Calculated properties

| Formula | System | Theory | Remark | Result |
|---|---|---|---|---|
| the aqueous cleavage of the Hf-O bond of Hf(OH)3-OHf(OH)3 (a cluster model of HfO2) by water | 2 further explicit waters, in pure water, hydrolysis | r2SCAN-D4/SMD//B3LYP-D4 | this method missed its lab check; the metal has fewer neighbors than in many solids, so may react far more easily than its film; the metal may hold too few waters; ωB97M-V's barriers on metals are below measured ones; forms with a further bridge, which can be much lower, were left out | free energy of activation ΔG<sub>act</sub> (25 °C, max. rise from reactants or any prior minimum) 46.2 kJ mol⁻¹; decadic logarithm of the Eyring–Polanyi rate per bond in s⁻¹ at 25 °C in neat water 4.7 |
| gaseous GePhCl3 | name: trichloro(phenyl)germane | G0W0@ωB97X-D3(BJ)//ωB97X-D3(BJ) | - | binding energy of occupied level 1 counted down from the HOMO, degenerate levels counted once 9.9 eV; binding energy of occupied level 2 counted down from the HOMO, degenerate levels counted once 11.4 eV; binding energy of occupied level 3 counted down from the HOMO, degenerate levels counted once 11.7 eV; binding energy of occupied level 4 counted down from the HOMO, degenerate levels counted once 11.9 eV; binding energy of occupied level 5 counted down from the HOMO, degenerate levels counted once 12.4 eV; binding energy of occupied level 6 counted down from the HOMO, degenerate levels counted once 12.9 eV |